Computed values

The (110) surface of Fe₃Co₂ intermetallic [P4/mmm] (5.9 Å film) was studied in DFT (r2SCAN), where its E_vac − EF equals 4.89 eV. the CrB-type strontium monogermanide (001) surface [Cmcm] (14.5 Å film) was studied in hybrid DFT (HSE06) (remark: doubtful: it includes the strain energy of another functional's geometry), where its surface energy per unit area equals 0.57 J m-2. Within DFT (PBEsol), Pb₂CdSeTe₂ [P3m1] is found to have a cell volume per atom of 29.4 Å³ per atom. Within DFT (r2SCAN), BaMnP₂O₇ [P1̄] is found to have a computed energy gap of 3.27 eV. The neutral Ga_{P} defect in iron gallium phosphide Fe₅GaP [P4/mmm] (28-atom cell) was studied in DFT (PBEsol), where its mean outward relaxation of the nearest neighbours around the defect equals 0.087 angstrom and its maximum host-atom displacement equals 0.087 angstrom. Within r2SCAN+D3(BJ)-ATM, a neutral Ta vacancy (site 1 of 2) in TaTe3 [P21/m] (32-atom cell) is found to have a computed HOMO-LUMO gap of 0.000 eV. The neutral V_{Rb} defect (site 1 of 2) in rubidium thorium tin sulfide Rb₂ThSnS₄ [P2/m] (32-atom cell) was studied in DFT (PBEsol), where its computed largest spacing between adjacent energy levels near the Fermi level equals 1.318 eV and its computed HOMO-LUMO gap equals 0.000 eV. The (101̄0) surface of Ba₂CuZn intermetallic [P6₃/mmc] (11.6 Å film) was studied in DFT (PBEsol), where its surface energy per unit area equals 0.64 J m-2. Within DFT (PBEsol), Fe₃Ga₂ intermetallic [R3̄m] is found to have an electronic density of states near the Fermi level (within about 0.2 eV) of 0.624 states/eV per atom, an electron spin polarization in an energy window around EF of -33.18 %, a Voigt–Reuss–Hill shear modulus of 60.27 GPa, a Hill-averaged Young's modulus of 161.1 GPa, a c11 of 301.6 GPa and a c12 of 116.2 GPa. zinc tin trioxide [Pnc2] was studied in DFT (r2SCAN), where its effective mass of electrons equals 0.21 mₑ. Within PET-MAD-S 1.6 (machine-learned potential), MgScRhPd intermetallic [F4̄3m] is found to have an aggregate compressional wave velocity VP of 4.886 km/s, a polycrystalline transverse sound velocity of 2.424 km/s and a Debye temperature from elastic wave velocities of 321.1 K. Within MS-PBEl, the hafnium titanium niobium nitride Hf₃TiNbN₅ [R3m] (remark: doubtful) is found to have an electronic density of states near the Fermi level (within about 0.4 eV) of 0.364 states/eV per atom.